Simulation summary

| Formula | Space group | Theory | Remark | DOS near EF (about ±0.4 eV) [states/eV per atom] |
|---|---|---|---|---|
| NbHf2TiO8 | No. 12 | PBEsol | doubtful | 0.342 |